Simulation summary

r2SCAN predicts that NbCoSn in F-43m, No. 216 has a ΔH_f of -0.30 eV atom⁻¹.
Meep, on r2SCAN predicts that AgHg12 in Im-3, No. 204 has a wire grid polarizer contrast ratio at 248 nm of 9.5 dB and a pass-axis transmittance of the wire grid at 248 nm of 37 %.
HSE06 gives AgMg2GaSe4 in I-42m, No. 121 a calculated electronic band gap of 2.53 eV.
r2SCAN predicts that A15 V3Pt in Pm-3n has a density ρ of 10.50 g/cc, a ΔE vs. competing phases of -22 meV/atom, an energy of cohesion of 5.39 eV atom⁻¹ and a density of states at the Fermi level of 1.06 per eV per atom.
PBE0 gives SrZn2O3 in Cmc21 (remark: without LO-TO splitting) a highest phonon wavenumber at q = 0 (without LO–TO splitting) of 571 cm-1.
Experimentally, ZnMoO4 (P2/c) has a band gap of 3.22 eV (wolframite). HSE06 gives ZnMoO4 in P2/c a calculated min. direct gap of 3.55 eV and a calculated E_gap with SO coupling of 3.55 eV.
HSE06 predicts that Dy2TeS2 in Pnma has a ΔH_f of -2.01 eV atom⁻¹.
r2SCAN predicts that MnP-type WP(011) surface in Pnma, No. 62 has a work function φ of 5.02 eV.